Calculated properties

vdW-DF3-opt2 predicts that CoZn5Ti6N2 (#8) (short dopant–dopant distance) has a density of states within about 0.4 eV of the Fermi level of 0.741 states/eV per atom.
r²SCAN+D3(BJ) gives the neutral O interstitial (O_i) in TaRbSBr4 (#5) (28-atom supercell) (remark: doubtful: a label or description may not fit the structure that was computed) a calculated widest gap near the Fermi level of 1.641 eV.
PET-OMat-S (machine-learned potential) predicts that the (100) face of RuV7 (#139) (film thickness 4.2 Å) has a surface energy of 2.59 J/m².
SCAN+rVV10 predicts that the (11-20) face of SnAu2Sb (#166) (film thickness 8.1 Å) has a work function of 4.69 eV.
DFT-r2SCAN predicts that Ta substituting for Zr in HfZrSbAs (P63mc) (1 in 8) has a substitution energy of 2.16 eV.
DFT-HSE06 predicts that the (001) face of scheelite-type lutetium phosphate (film thickness 5.5 Å) has an electron affinity of 2.01 eV.
DFT-PBEsol predicts that In2AgAu6 (#136) has a bulk modulus of 138 GPa.
rVV10 predicts that the (110) face of GaBa5 (#123) (film thickness 8.8 Å) has a density of states within about 0.2 eV of the Fermi level of 1.655 states/eV per atom.
DFT-PBEsol gives a neutral B vacancy (VB) (3-fold site) in AlMn3B4 (#47) (pure-element reservoirs, 32-atom supercell) a formation energy of 0.56 eV.
DFT-PBEsol gives NiZrSi (#139) a bulk modulus of 170 GPa.
optB88-vdW predicts that a neutral Te vacancy (VTe) (site 5 of 6) in PtZrHfTe6 (#156) (36-atom supercell) has a density of states within about 0.4 eV of the Fermi level of 0.329 states/eV per atom.
MEAM (force field) gives Ni3Fe2Mn (#12) a shear modulus (Hill average) of 64.92 GPa, a Young's modulus (Hill average) of 173.4 GPa, a Poisson's ratio (Hill average) of 0.336, a longitudinal speed of sound in a polycrystal of 5.648 km/s, a transverse speed of sound in a polycrystal of 2.809 km/s and an elastic Debye temperature of 415.4 K.
PET-OMAD-S+D3(BJ) (machine-learned potential) predicts that a 2D form of TiHf3S4Se4 (#8) (1-layer slab) has a formation energy of -1.28 eV per atom.
DFT-HSE06 predicts that a (001) thin film of CuNb2 (~9 Å thick, outermost Nb replaced by Zr) has a density of states within about 0.2 eV of the Fermi level of 0.728 states/eV per atom.
DFT-HSE06 gives the (11-20) face of Bi2SnHg (#166) (film thickness 6.6 Å) (remark: doubtful) a work function of 3.96 eV.
DFT-r2SCAN predicts that a neutral Ni vacancy (VNi) (next to 4 Al, 4 Cu and 6 Ni) in Al2CuNi3 (#123) (24-atom supercell) has a mean outward shift of the defect site's first shell of neighbours of -0.035 Å and a largest shift of a host atom of 0.110 Å.
DFT-r2SCAN gives a neutral Ba vacancy (VBa) (11-fold site) in barium thiosilicate (Ba2SiS4) (#11) (28-atom supercell) a net spin moment of the cell of 2 μB and a largest spin moment on one atom of 0.233 μB.
WC predicts that Au2Ti (#139) has a density of states within about 0.2 eV of the Fermi level of 0.621 states/eV per atom, a mean Fermi velocity of 2.176 10⁵ m/s, a spin polarisation near the Fermi level of 34.94 % and a largest spin moment on one atom of 0.251 μB.
DFT-HSE06 gives the (110) face of AlCoIrTi (#99) (film thickness 8.5 Å) a calculated band gap of 0.00 eV.
rVV10 gives a 2D form of VHf3S2Se6 (#8) (2 ML) a cleavage energy of 0.42 J/m².
DFT-HSE06 predicts that Zr5HfN5 (#2) has a density of states within about 0.4 eV of the Fermi level of 0.314 states/eV per atom.
MS-B86bl predicts that Cr substituting for Cu in stannite Cu2CdSnSe4 (I-42m) (1 in 10) (remark: doubtful: the moment doesn't fit the electron count, so bands are partly filled on this k-mesh) has a net spin moment of the cell of 4.75 μB and a largest spin moment on one atom of 3.991 μB.
BEEF-vdW predicts that Zn substituting for Ru (ZnRu) in WC-type ruthenium monoboride (12.5% Zn-doped) has a density of states within about 0.4 eV of the Fermi level of 0.261 states/eV per atom.
DFT-r2SCAN predicts that the (110) surface of CaAuBi (F-43m) (19.4 Å film) has a density of states within about 0.2 eV of the Fermi level of 0.135 states/eV per atom.
DFT-HSE06 gives a neutral Se-on-Sn antisite in Ag3SnSe3 (R-3) (28-atom cell) a density of states within about 0.4 eV of the Fermi level of 0.168 states/eV per atom.
rVV10 predicts that a neutral Sb vacancy (VSb) in antimony phosphide (SbP) (#2) (in the phosphorus-rich limit, using a cell of 36 atoms) (remark: doubtful: the cells may differ in a second way, such as a distortion that only some of them made, so their differences needn't come from the stated change) has a formation energy of 0.70 eV.
EV93 predicts that Co7Ge3Si (#156) has a density of states within about 0.4 eV of the Fermi level of 1.093 states/eV per atom, a spin polarisation near the Fermi level of -35.16 % and a largest spin moment on one atom of 1.173 μB.
DFT-PBEsol predicts that the (110) surface of Zr2Co3Si4 (Cmce) (4.8 Å film) has a surface energy of 2.46 J/m².
MS1 gives a (001) thin film of TiGe (~9 Å thick, outermost Ti replaced by Hf) a work function of 3.62 eV.
DFT-r2SCAN predicts that the (100) face of Pt8Ti (#139) (film thickness 12.4 Å) has a mean distance to the nearest neighbour of 2.699 Å, a distance between the film's outermost nuclei of 10.98 Å and a shortest distance between two atoms of 2.658 Å.
DFT-HSE06 gives HfK2H2F4 (#38) (remark: doubtful: it includes the strain energy of another functional's geometry) an energy of mixing from K2HfH6 and K2HfF6 in the P-62m structure of 10.48 meV/atom.
DFT-PBEsol predicts that La substituting for Sr (LaSr) in SrLiBO3 (#14) (site fraction 1/4) has a net spin moment of the cell of 1 μB and a largest spin moment on one atom of 0.179 μB.